First-principles data

| compound | space group | case | theory | remark | result |
|---|---|---|---|---|---|
| ScInAl2N4 | P3m1 | neutral N vacancy (next to 3 Al and 1 In), 32-atom cell | HSEsol | - | calculated energy gap between occupied and unoccupied states 0.000 eV |
| Pd$_{5}$HgAs | #123 | - | TM | - | electronic density of states near the Fermi level (within about 0.4 eV) 0.452 states/eV per atom |
| hexagonal vanadium diboride | - | La at the vanadium position, sublattice concentration 1/8 | hybrid DFT (HSE06) | - | electronic density of states near the Fermi level (within about 0.4 eV) 0.317 states/eV per atom |
| LaZnSi | P63/mmc | neutral Zn interstitial, 24-atom cell | DFT (r2SCAN) | - | maximum host-atom displacement Δr$_{max}$ 0.632 Å |
| Bi$_{2}$SSe$_{2}$ | - | neutral Se-site vacancy (6-fold site) in a sheet, supercell of 35 atoms | hybrid DFT (HSE06) | doubtful | VBM depth below vacuum 5.94 eV |
| MnFeSi2 | P4/mmm | neutral Mn-on-Si antisite, 32-atom cell, from the pure elements | r2SCAN+rVV10 | doubtful: it includes the strain energy of another functional's geometry | formation enthalpy -0.39 eV |
| Mg$_{4}$La$_{5}$Al | #123 | - | r2SCAN+D3(BJ)-ATM+SOC | - | electronic density of states near the Fermi level (within about 0.4 eV) 0.932 states/eV per atom |
| InGa$_{5}$P$_{4}$As$_{2}$ | #8 | neutral antisite As on the P sublattice (site 3 of 4), pure-element reservoirs, 36-atom supercell | MACE-MPA-0 (machine-learned potential) | - | formation enthalpy 0.09 eV |
| MnRh4CuGa2 | P4/mmm | - | DFT (r2SCAN) | not the ground state | electronic density of states near the Fermi level (within about 0.4 eV) 0.717 states/eV per atom; spin polarization near the Fermi level 19.73 %; highest spin magnetic moment among all atomic sites 3.906 μ_B |
| AuCu$_{6}$Sn$_{5}$ | #6 | neutral antisite Sn on the Cu sublattice (next to 1 Au, 2 Cu and 5 Sn), supercell of 24 atoms | HSE12s | - | electronic density of states near the Fermi level (within about 0.4 eV) 0.286 states/eV per atom |
| Cs$_{3}$H$_{2}$F | #164 | - | DD-RSH-CAM | - | calculated largest gap near E$_{F}$ 5.542 eV; calculated energy gap between occupied and unoccupied states 5.542 eV |
| FePd$_{2}$Cu(100) slab | #139 | 9.7 Å thick | TASK | - | work function φ 4.08 eV |